DFT (r2SCAN) run on tetragonal MgPd₃Ti₂ (P4/mmm, #123) finished: fastest magnon speed = 7.1 km/s, slowest magnon speed = 5.7 km/s